Computed values

Formula & Space group & Method & Long-wavelength refractive index & ε∞ & n(589 nm) & Δn(λ → ∞) & Birefringence Δn at 589 nm & Photon energy at which the direct absorption coefficient reaches 1 μm⁻¹ [eV] \\
\hline
Lu₂CI₂ & No. 164 & r2SCAN+rVV10 shifted to the HSE06 gap & 2.79 & 7.76 & 2.98 & 0.273 & 0.160 & 1.79 \\